Calculated properties

At the rVV10 level, S2Ta in R-3m shows a DOS within ~0.2 eV of E_F of 0.545 states/eV per atom and a Fermi-surface average of v_F of 4.911 10⁵ m/s. At the DFT-LDA level, Al4CaZn in F-43m (in the unit cell of CaMgAl4) shows a DOS within ~0.2 eV of E_F of 0.473 states/eV per atom. At the DFT (PBEsol) level, CrB-type SiY ((100) in-plane biaxial strain of -1.5%) shows a DOS within ~0.2 eV of E_F of 0.507 states/eV per atom, a Fermi-surface average of v_F of 4.455 10⁵ m/s, an E_strain of 5.864 meV atom⁻¹ and a half-trace of the in-plane stress tensor (compression negative) of -3.080 GPa. At the r2SCAN+rVV10 level, 1T-Se2V (uniaxially strained by -2% along [0001]) shows a DOS within ~0.2 eV of E_F of 0.539 states/eV per atom, a Fermi-surface average of v_F of 1.861 10⁵ m/s, a near-E_F spin polarization of 83.17 % and a largest atomic spin magnetic moment of 1.321 Bohr magnetons. According to optB88-vdW, Al5Co2Ru3 in P4/mmm (remark: doubtful: the k-mesh, or the interpolation on it, may be too coarse) has a DOS within ~0.2 eV of E_F of 0.667 states/eV per atom. At the r2SCAN+SOC level, Ba2HN2 in C2/c ((001) in-plane biaxial strain of -2%) shows a DOS within ~0.2 eV of E_F of 0.350 states/eV per atom, an E_strain of 2.623 meV atom⁻¹ and a half-trace of the in-plane stress tensor (compression negative) of -1.138 GPa. At the DFT-LDA level, As4IrNiRu2Sr2 in C222 shows a DOS within ~0.2 eV of E_F of 0.578 states/eV per atom. At the optB88-vdW level, Cd2Zn in C2/m (in the unit cell of Au2Zn) shows a DOS within ~0.2 eV of E_F of 0.299 states/eV per atom and a Fermi-surface average of v_F of 13.83 10⁵ m/s.